Calculated properties

gas-phase dissociative electron attachment e⁻ + Ir(NMe2)3 → Ir(NMe2)2 + NMe2⁻
functional: r²SCAN-D4//ωB97X-D3(BJ)
remark: not checked against measurements
thermochemical threshold E$_{th}$(0 K): 2.50 eV

gas-phase dissociative ionization e⁻ + Rh(EtCp)(CO)2 → Rh(CO)2 + EtCp⁺ + 2 e⁻
functional: ωB97M-V//ωB97X-D3(BJ)
remark: not checked against measurements; a ground state's spin is unsure
thermochemical threshold E$_{th}$(0 K): 11.66 eV

the gas-phase dissociative electron attachment e⁻ + CF3COF → CF3CO + F⁻, parent molecule: trifluoroacetyl fluoride
functional: ωB97M-V//ωB97X-D3(BJ)
remark: not checked against measurements
thermochemical threshold E$_{th}$(0 K): 1.77 eV

Br⁻ production by DEA to gas-phase SF$_{4}$Br with SF$_{4}$ as the neutral fragment
functional: CCSD(T)//ωB97X-D3(BJ)
remark: not checked against measurements; a species has a lower, rearranged form; the neutral has a lower form
thermochemical threshold E$_{th}$(0 K): -4.13 eV

dissociative electron attachment to gas-phase GeCl$_{3}$(NiPr$_{2}$) producing GeCl$_{3}$⁻ and NiPr$_{2}$
functional: PBE0-D3(BJ)//ωB97X-D3(BJ)
remark: not checked against measurements
thermochemical threshold E$_{th}$(0 K): -0.86 eV

the gas-phase dissociative ionization e⁻ + ZrCp(NMe2)2 → ZrCp(NMe2)⁺ (rearranged) + NMe2 + 2 e⁻
functional: PBE0-D3(BJ)//ωB97X-D3(BJ)
remark: not checked against measurements
thermochemical threshold E$_{th}$(0 K): 8.88 eV

gas-phase dipolar dissociation e⁻ + SnH$_{2}$(NH$_{3}$) → SnH$_{2}$⁻ + NH$_{3}$⁺ + e⁻
functional: B2GP-PLYP-D3(BJ)//ωB97X-D3(BJ)
remark: not checked against measurements
thermochemical threshold E$_{th}$(0 K): 9.74 eV

dissociative electron attachment to gas-phase Ni(C$_{2}$H$_{4}$)(CO) producing Ni(CO)⁻ and C$_{2}$H$_{4}$
functional: ωB97M-V//ωB97X-D3(BJ)
remark: not checked against measurements
thermochemical threshold E$_{th}$(0 K): 1.20 eV